DFT results

Task: estimate the SevenNet-l3i5 (machine-learned potential) result for a neutral vacant chlorine site in a sheet of RuTlOCl₄ (supercell size: 28 atoms, reference: pure elements).
Answer: defect formation energy 0.5 eV

Q: What does r²SCAN give for a selenium dopant on a sulfur site (next to 4 Zn) in MgZn₂S₃ (P31m, no. 157) (1 of 18 replaced)?
A: The lattice constant a is 6.728 Å, the lattice constant c is 6.347 Å, the mean distance from the doped site to its 4 nearest neighbours is 2.450 Å and the change in volume per atom is 0.884 %.